LDA run on HfTi2Fe in P4/mmm, (110) surface, 4.2 Å film (remark: doubtful) finished: WF = 4.22 eV
PBE run on monoclinic Ta4NbC5 in C2/m, (100) surface plane, 4.6 Å thick layer finished: WF = 4.46 eV
PBEsol run on TiIrSi2 in Pmc21, (010) surface, 4.6 Å film finished: WF = 4.85 eV
PBEsol run on rhombohedral Al2AsSb in R3m, (11-20) surface plane, 6.3 Å thick layer finished: WF = 5.10 eV
r2SCAN run on WC-type NbN, (11-20) surface plane, 14.8 Å thick layer finished: WF = 4.15 eV; vs experimental value: NbN (phase not stated): work function 3.92 eV
LDA run on trigonal VPt3Se8 in P-3m1, atomically thin sheet, 1-layer-thick film finished: WF = 5.50 eV
PBE+D4 run on hexagonal LaCu2 in P6/mmm, (11-20) surface plane, 8.5 Å thick layer finished: WF = 3.44 eV
PBEsol run on cubic CeS in Fm-3m, (110) surface plane, 7.9 Å thick layer finished: WF = 2.42 eV; vs experimental value: CeS (phase not stated): work function 3.66 eV (1500 K, thermionic emission)
PBEsol run on WO2, (100) slab, roughly 10 Å in thickness, outermost O sites occupied by Se finished: WF = 4.12 eV
LDA run on monoclinic TiGeSi in P2/c, (001) surface plane, 6.1 Å thick layer finished: WF = 4.74 eV
PBEsol run on tetragonal HfTi2N3 in I4/mmm, (110) surface plane, 4.3 Å thick layer finished: WF = 2.52 eV
PBEsol run on orthorhombic MoFe2B4 in Immm, (001) surface plane, 12.5 Å thick layer finished: WF = 4.68 eV
r2SCAN run on trigonal HfMoCN in P3m1, (11-20) surface plane, 9.0 Å thick layer finished: WF = 4.09 eV
PBEsol run on orthorhombic Ta3CN2 in Amm2, (010) surface plane, 18.5 Å thick layer finished: WF = 4.50 eV
PBE run on orthorhombic PtPdGe2 in Pmn2_1, (100) surface plane, 3.7 Å thick layer finished: WF = 4.84 eV
r2SCAN run on LaMn2Si2 in I4/mmm, (101) surface, 11.3 Å film (remark: doubtful) finished: WF = 4.59 eV
r2SCAN+SOC run on YRu2P2 in I4/mmm, (100) surface, 4.0 Å film finished: WF = 4.32 eV
r2SCAN+SOC run on cubic TaWMo2 in Fm-3m, (110) surface plane, 4.5 Å thick layer finished: WF = 4.49 eV
PBEsol run on TiSi, (010) slab, thickness t ≈ 12 Å finished: WF = 3.67 eV
PBE run on rhombohedral NiSnAs2 in R3m, (11-20) surface plane, 8.0 Å thick layer finished: WF = 4.32 eV
PBE run on BiSb3Se2Te4, neutral Sb-on-Se antisite (next to 1 Bi and 5 Sb) in a sheet, 20-atom cell finished: WF = 4.91 eV
revPBE run on tetragonal SrPdCdGa2 in P4/nmm, (110) surface plane, 8.8 Å thick layer finished: WF = 2.99 eV
PBEsol run on GaN, (110) film, about 8 Å thick, with In for the outermost Ga finished: WF = 4.65 eV
RPBE run on PdNiGeSi in Pmn21, (100) surface, 7.0 Å film finished: WF = 4.37 eV